compound & system & functional & remark & result \\
\hline
R3c LiNbO$_3$ with a 180° domain wall on (10$\bar{1}$0) & X DW, +3% biaxial strain ⊥ P$_s$ & HSE06 on r2SCAN+rVV10 geometries & not checked against measurements & theoretical energy gap (of a single domain, on the supercell's k-mesh) 4.93 eV; theoretical energy gap (with the walls, on the supercell's k-mesh) 4.09 eV; valence band maximum relative to that of a single domain 0.17 eV; CBM shift with respect to the single domain -0.67 eV \\
bare C54-TiSi2(001) & Ga atom (in C2H6Ga; bonded to 2 C, and to 2 Si and 2 Ti of the surface) of reacted GaMe3 (split into C2H6Ga (on Si and Ti) and CH3 (on Si and Ti)), coverage 0.64 per nm² & r2SCAN on r2SCAN+rVV10 geometries & the thin slab distorts; the surface is metastable, as it has a lower form; other products may be lower & initial-state Bader charge of Ga (no core hole) 0.62 e; Q$_{Bader}$ of Ga (final state, incl. core-hole charge) 0.43 e; core-hole-induced increase in the adsorbate's Bader electron count (overestimates CT) 1.08 \\